Crystal, Space group, System, Theory, Remark, Result
ZrSnCl6, R-3, -0.8% axial strain in the [0001] direction, r2SCAN, -, "energy relative to the unstrained cell 0.137 meV/atom; uniaxial stress, positive in tension -0.193 GPa"
Zr2SeS, Imma, -, HSE06, doubtful, energy of mixing from ZrS and ZrSe in the P4/nmm structure 29.83 meV/atom
GaHf2C, R3m, -, PET-OMAD-S (machine-learned potential), -, lowest optical phonon at the zone centre (negative if imaginary) 93.99 cm⁻¹
Ga7NP6, R3m, -, PET-OMat-S (machine-learned potential), without LO-TO splitting, highest zone-center phonon frequency 559 cm-1